Simulation summary

With optB88-vdW//rev-vdW-DF2, we obtain for CH2OH* → HCHO* + H* on N/Ti-terminated TiN(100) (remark: not checked against measurements) a reaction energy for separately adsorbed reactants and products of -0.01 eV.
Calculations on the Langmuir–Hinshelwood step Al(CH3)2* + MoO2Br2* → Al(CH3)2Br* + MoO2Br* on Mo(321) with r2SCAN+rVV10//rev-vdW-DF2 (remark: this method puts whole depositions too far uphill) yield a reaction energy for separately adsorbed reactants and products of 0.10 eV.
Calculations on the bond scission of adsorbed CCHCHCCHCHCH2CO that gives CCHCHCCHCHCHCO* and H* on rhodium (211) with rev-vdW-DF2 (remark: not checked against measurements) yield a reaction energy for separately adsorbed reactants and products of -0.10 eV.
Calculations on the reaction Hf(NMe2)4 → Hf(NMe2)3* + NMe2* (Hf(NMe2)4 = tetrakis(dimethylamido)hafnium) at a full inhibitor layer of diethyl sulfide (bound by Et2S → C2H5S* + C2H5*; 2.5 per nm²), less one molecule per cell, on clean Ru(0001) surface (1.57 nm² surface unit cell) with optB88-vdW//r2SCAN+rVV10 (remark: not checked against measurements; the inhibitors move aside, over an unknown barrier) yield a reaction energy before product desorption, relative to the separated reactants of -0.91 eV.
Calculations on the reaction Ru(C6H6)(chd) → Ru(C6H6)* + chd (Ru(C6H6)(chd) = (benzene)(1,3-cyclohexadiene)ruthenium) at a full inhibitor layer of bis(dimethylamino)dimethylsilane (bound by SiMe2(NMe2)2 + H* → SiC4H12N* + C2H7N; 2.1 per nm²), less one molecule per cell, on OH-terminated amorphous SiO2 (4.1 OH nm⁻²) (1.45 nm² surface unit cell) with rev-vdW-DF2//r2SCAN+rVV10 (remark: not checked against measurements; one patch of a glass that a learned potential made; other bonds change too; the reference layer relaxed to a lower form; the slab has a lower form) yield a reaction energy between isolated reactants and isolated products of 1.47 eV.
With optB88-vdW//rev-vdW-DF2, we obtain for the bond scission of adsorbed CHCHCHCHC that gives CCHCHCHC* and H* on iridium (111) (remark: not checked against measurements) a reaction energy for separately adsorbed reactants and products of -0.20 eV.
With RPBE//r2SCAN+rVV10, we obtain for the etch step (*Si)SiF3 → *SiF + SiF2(g) (SiF2 leaving) on Si(111):H with one H per top Si (surface unit cell of 1.15 nm²) (remark: r2SCAN+rVV10 missed its lab check on desorption) a net reaction energy after product desorption of 1.62 eV and a reaction energy of the product desorption step of -0.08 eV.
With r2SCAN+rVV10//rev-vdW-DF2, we obtain for the reaction Cu(dmap)* + O* → Cu(CH3N(CH3)CH2C(CH3)O)* + OH* on Cu(111) (dmap: 1-dimethylamino-2-propoxide) (remark: this method puts whole depositions too far uphill) a reaction energy for separately adsorbed reactants and products of -0.04 eV.
Calculations on the etch step *WO2 + *Cl → WO2Cl(g) (the W is an adatom, and takes Cl from the terrace) on W(110) with 3.5 Cl per nm² on its terrace (1.13 nm² cell) with RPBE//r2SCAN+rVV10 (remark: not checked against measurements) yield a ΔEr for forming the adsorbed products, before they desorb of 0.30 eV.
With optB88-vdW//rev-vdW-DF2, we obtain for the reaction CH3CHCH2* → CH3CHCH* + H* on Si-terminated hexagonal MoSi2(10-11) (remark: not checked against measurements) a reaction energy for separately adsorbed reactants and products of 0.09 eV.
Calculations on the reaction Si-O + HF → Si-F + H-O of one molecule with one Si-O bond in a-Si4O5N2 (representative scissile bond of 1.59 Å, attacked Si center 4-fold coordinated by O, departing O 2-fold by Si with a bond angle of 128°) with r2SCAN on r2SCAN+rVV10 geometries (remark: the same calculation in r2SCAN+rVV10 missed its lab check on reaction energies; a learned potential made the glass; the attacked bond doesn't fully break) yield an energy of reaction from the separated gas molecule and glass, negative when energetically favored of 0.77 eV.
With r2SCAN+rVV10//rev-vdW-DF2, we obtain for the reaction Al(N(CH3)2)(Cp)* → Al(Cp)* + N(CH3)2* on Al-terminated Al3Ta(110) (remark: this method puts whole depositions too far uphill) a reaction energy for separately adsorbed reactants and products of 0.53 eV.
With r2SCAN+rVV10, we obtain for the reaction BH3(g) → BH2* + H* (dissociative adsorption) at the two atoms of one dimer (bare Ge and bare Ge) on clean Ge(001) 2×1 (surface cell area 2.56 nm²) (remark: not checked against measurements; other bonds change too) a ΔE_rxn from the separated reactants to the product of -1.51 eV.
With ωB97M-V//r2SCAN+rVV10, we obtain for the reaction O-[C3H9Si]* + Hf(OtBu)4 → O-Hf(OtBu)3* + [C3H9Si]OtBu (Hf(OtBu)4 = tetrakis(tert-butoxo)hafnium) at a full inhibitor layer of (dimethylamino)trimethylsilane (bound by SiMe3(NMe2) + H* → SiC3H9* + C2H7N; 2.5 per nm²), less one molecule per cell, on OH-terminated amorphous HfO2 (6.7 OH nm⁻²) (1.19 nm² surface unit cell) (remark: not checked against measurements; one patch of a glass that a learned potential made; the separated products may be too high) a reaction energy between isolated reactants and isolated products of -0.41 eV.
With optB88-vdW//rev-vdW-DF2, we obtain for the reaction star-C4* → CCC* + C* on Si-terminated NiSi2(111) (star-C4: three bare carbon atoms around a fourth) (remark: not checked against measurements; the surface itself rearranges) a reaction energy for separately adsorbed reactants and products of -0.55 eV.
Calculations on the reaction Sn (second layer) + Ge (top layer) → Sn (top layer) + Ge (second layer) (direct exchange between the top two layers; the two bonded atoms swap places directly, with no adatom or vacancy to help) on clean 2×1 Si(001) with all top-layer sites occupied by germanium (surface cell area 2.36 nm²) with rev-vdW-DF2//r2SCAN+rVV10 (remark: not checked against measurements; a bare dimer is flat rather than buckled in some state) yield a reaction energy ΔE of -0.24 eV and an E_rxn to the product, at the best site located of -0.37 eV.
With optB88-vdW//rev-vdW-DF2, we obtain for SiCl3N(CH3)2* → SiCl2N(CH3)2* + Cl* on Co/Si-terminated CoSi(100) (remark: not checked against measurements; an adsorbed state has a lower form, perhaps behind a barrier) a reaction energy for separately adsorbed reactants and products of -1.30 eV.
Calculations on the reaction SiH2CH3* → SiH(CH3)* + H* (decomposition of an adsorbed fragment; the group's H moves to a surface Si atom that is three or more bonds from its site, and its Si atom bonds to a surface Ge atom that is two bonds from its site) at the two atoms of one dimer (Si-SiH2CH3 and Si-H) on otherwise bare Si0.5Ge0.5(001)-2×1 surface, biaxially strained by −2.0% to match the in-plane lattice of Si (surface cell area 2.36 nm²) with rev-vdW-DF2//r2SCAN+rVV10 (remark: not checked against measurements; a state with two lone dangling bonds may have a lower, spin-polarized form; one random arrangement of the alloy) yield a reaction energy ΔE of 0.13 eV.
With r2SCAN+rVV10//rev-vdW-DF2, we obtain for CHCHCHCHCHC(ads) → CHCHCHCHC(ads) + CH(ads) on γ-TiAl(110) with Al termination (remark: not checked against measurements; the slab's lower magnetic state isn't used) a reaction energy for separately adsorbed reactants and products of -0.91 eV.
Calculations on the reaction O-H* + O-BCl2* → (O)2BCl* + HCl (later ligand exchange; following O-H* + BCl3 → O-BCl2* + HCl; the grafted B is bonded to one O of the surface) on hydroxylated α-Al2O3(0001) with 15.3 bridging OH/nm² (surface cell area 1.37 nm²) with HSE06-D3(BJ)//r2SCAN+rVV10 (remark: not checked against measurements) yield a reaction energy including product desorption of 0.20 eV, a reaction energy, final state = products on the surface before desorption of -0.44 eV and an E_des (product) of 0.63 eV.
With r2SCAN+rVV10//rev-vdW-DF2, we obtain for the elementary step CH3OH* + * → CH2OH* + H* on θ-CuAl2(001) with Al termination (remark: not checked against measurements) a reaction energy for separately adsorbed reactants and products of 0.40 eV.
Calculations on the reaction Si-O + HBr → Si-Br + H-O of one molecule with one Si-O bond in organosilicate glass (SiCOH) with one methyl group to each Si (modelled as Si22C22O33H66) (at one 1.64 Å bond picked for a low transition state, with the attacked Si bonded to O at 1.61, O at 1.64, O at 1.64 and C at 1.84 Å, and the leaving O to 2 Si at an angle of 127° to the bond) with rev-vdW-DF2 on r2SCAN+rVV10 geometries (remark: the same calculation in r2SCAN+rVV10 missed its lab check on reaction energies; the glass is a bond-switching model) yield an energy of reaction from the separated gas molecule and glass, negative when energetically favored of 0.23 eV.
Calculations on the reaction Rh(C2H4)2(Cp)* → Rh(C2H4)2* + (Cp)* on Al/Rh-terminated RhAl(110) with r2SCAN+rVV10//rev-vdW-DF2 (remark: this method puts whole depositions too far uphill) yield a reaction energy for separately adsorbed reactants and products of -1.64 eV.
With rev-vdW-DF2, we obtain for dissociation of adsorbed SiClF into SiF* and Cl* on Si-terminated C54 TiSi2(111) (remark: not checked against measurements) a reaction energy for separately adsorbed reactants and products of 0.23 eV.